Computed values

With HISS, we obtain for a near-interface C dangling bond (top-layer C_Si, three C–C back bonds) in model 4 of polar-face 4H-SiC/SiO2 (0.9 Å into the 4H-SiC from interface 1, the Si face, (0001), of 4H-SiC against SiO2, total charge +1, reaction: C-H + H in a bond of the channel → bare C + H2) (remark: one path at one site in one model; the bonds that change differ from those named; the reactants have a lower arrangement; the same calculation in HSE06 missed its lab check) an activation energy of the forward reaction of 1.88 eV and a total-energy change from initial to final state of 1.09 eV.

With r2SCAN+rVV10, we obtain for a Ga dangling bond back-bonded to three N atoms near the interface of SiO2 on the polar faces of Al0.25Ga0.75N (0.6 Å into the Al0.25Ga0.75N from interface 1, the metal face, (0001), of Al0.25Ga0.75N against SiO2, total charge 0, reaction: Ga• + HF → Ga-F + H) (remark: one path at one site in one model; the released atom ends up bonded, not free; an end point may not be fully relaxed; a doubtful saddle; no saddle lies above both ends; more than one step, with one saddle converged; not checked against measurements) an activation energy of the forward reaction of 0.00 eV.

With r2SCAN, we obtain for V_O defect in the interface region of Si4O5N2 on Si(001) (0.3 Å into the amorphous Si4O5N2 from interface 1, total charge 0, reaction: Si-Si + HF → Si-F + H-Si) (remark: one path at one site in one model; the reactants have a lower arrangement; not checked against measurements) an activation energy of the forward reaction of 0.33 eV and a total-energy change from initial to final state of -2.36 eV.

With HSE06, we obtain for a Si dangling bond (backed by three N) near the interface of Si3N4 on the polar faces of GaN (5.1 Å into the amorphous Si3N4 from interface 2, the N face, (000-1), of GaN against Si3N4, total charge 0, reaction: Si-H + H′2 → Si-H′ + HH′) (remark: one path at one site in one model; a route with other bond changes is lower; not checked against measurements) an activation energy of the forward reaction of 2.69 eV and a reverse energy barrier of 2.69 eV.

With LC-ωPBE, we obtain for a Si dangling bond (backed by three Si, a centre of the Pb family) near the interface of SiO2 on Si(001) (model 2) (1.1 Å into the Si from interface 1, total charge 0, reaction: Si• + H2 → Si-H + H) (remark: one path at one site in one model; the released atom ends up bonded, not free; the same calculation in HSE06 missed its lab check) an activation energy of the forward reaction of 1.21 eV.

Calculations on an O vacancy near the interface in HfO2/SiO2/Si(001) (0.1 Å into the amorphous HfO2 from interface 2, the first interface of SiO2 with HfO2, total charge +1, reaction: H in the O vacancy → the vacancy + H on a nearby anion) with r2SCAN (remark: one path at one site in one model; not checked against measurements) yield an activation energy of the forward reaction of 1.93 eV.

With RPBE, we obtain for a Ga dangling bond (backed by two As and one O) near the interface of Al2O3 on cation-terminated In0.5Ga0.5As(001) (0.5 Å into the In0.5Ga0.5As from interface 2, the lower cation-terminated (001) face of In0.5Ga0.5As against Al2O3, total charge 0, reaction: Ga-H + H2O → Ga-OH + H2) (remark: one path at one site in one model; an end point may not be fully relaxed; more than one step, with one saddle converged; not checked against measurements) an activation energy of the forward reaction of 0.63 eV.

With HSE06, we obtain for a regular Si-O bond near the interface of amorphous SiO2 on amorphous InGaZnO4 (0.4 Å into the amorphous InGaZnO4 from interface 1, total charge 0, reaction: among the atoms of Si-O + a free H atom, a step that breaks In-O, In-O and Zn-O and forms In-O, Zn-O, Zn-O and O-H) (remark: one path at one site in one model; a more direct path may be much lower; not checked against measurements) an activation energy of the forward reaction of 0.25 eV.

With RPBE, we obtain for a Si dangling bond (back-bonded to two Ge and one O) near the HfO2/SiO2/Si0.75Ge0.25(001) interface with Si0.75Ge0.25 strained to Si (0.4 Å into the Si0.75Ge0.25 from interface 4, the lower (001) face of Si0.75Ge0.25 against SiO2, total charge 0, reaction: Si-H + H′2 → Si-H′ + HH′) (remark: one path at one site in one model; the reactants have a lower arrangement; the same calculation in HSE06 missed its lab check) an activation energy of the forward reaction of 1.61 eV and a total-energy change from initial to final state of -0.71 eV.

With HSE06, we obtain for near-interface oxygen vacancy in a-HfO2/a-InGaZn4O7 (5.5 Å into the amorphous HfO2 from interface 2, total charge +1, reaction: H in the O vacancy → the vacancy + H on a nearby anion) (remark: one path at one site in one model; may include a change elsewhere in the stack; not checked against measurements) an activation energy of the forward reaction of 2.65 eV.

With RPBE, we obtain for an O vacancy in the interfacial region of orthorhombic Hf0.5Zr0.5O2(100) on amorphous SiO2 (1.8 Å into the amorphous SiO2 from interface 1, total charge 0, reaction: Si-Si + a free H atom → Si• + H-Si, or a bridge of H) (remark: one path at one site in one model; an end point may not be fully relaxed; may include a change elsewhere in the stack; more than one step, with one saddle converged; not checked against measurements) an activation energy of the forward reaction of 0.09 eV.

With r2SCAN, we obtain for a Si dangling bond (backed by two Si and one Ge, a model of the Pb1 centre) near the interface of SiO2 on biaxially strained Si0.75Ge0.25(001) (in-plane lattice constant of Si) (1.0 Å into the Si0.75Ge0.25 from interface 1, total charge 0, reaction: Si• + HF → Si-F + H) (remark: one path at one site in one model; a route with other bond changes is lower; an end point may not be fully relaxed; more than one step, with one saddle converged; the path dips below its start; not checked against measurements) an activation energy of the forward reaction of 1.78 eV.